First-principles data

Crystal  Case  Functional  Remark  Result
Si2N2O  recoiling N atom, sinoite structure, axes c < b < a, bonded to 3 Si, 200-atom cell at 0 K, kicked along [-0.82 0.89 1], 38° from pointing at a bonded neighbour, on a line that passes 1.0 Å from the O atom 2.5 Å ahead  r²SCAN molecular dynamics  this method missed its lab check in oxides; from the kinematics of one head-on collision with a free atom  threshold Xe ion energy for any lasting displacement damage 56.5 eV; threshold electron energy for any lasting knock-on damage 113 keV
amorphous In-Ga mixed oxide with a molar In-to-Ga ratio of 1:1  Ga atom (bonded to 5 O; to 4 O without the defect; 3.53 Å from the defect) at an O vacancy (charge +2; the missing O was bonded to 1 In and 2 Ga; nearest metals In at 2.4 Å, Ga at 2.9 Å, In at 3.3 Å, Ga at 3.4 Å and Ga at 3.5 Å)  LAK on r²SCAN geometries  such values missed their lab check; a learned potential made the glass; includes a lasting rearrangement of the glass  C_Q (e²qQ/h) of ⁷¹Ga -18.2 MHz
an SnS-type monolayer of SnSiSe2 (Si and Se above, Sn and Se below)  relaxed from a polar start  r²SCAN+rVV10  not checked against measurements; another form is lower than the polar one  valence-band maximum (VBM) referenced to the upper vacuum level, located 0.80 of the way along Γ→X -5.469 eV; Y-valley conduction band edge Ec relative to the vacuum level on the upper side -4.411 eV
an O vacancy near the interface of amorphous HfO2 on amorphous SiO2 (model 2)  5.3 Å into the amorphous SiO2 from interface 1, total charge 0, reaction: Si-Si + H2 → Si-H + H-Si  HSE06 hybrid DFT  one path at one site in one model; not checked against measurements  Ea (forward) 1.84 eV; backward barrier 2.97 eV; reaction energy -1.13 eV